Computed values

Calculations on CdAu₂Sn (#6) with r²SCAN yield a mean Cd-site bond distance (CN = 7) of 2.932 Å.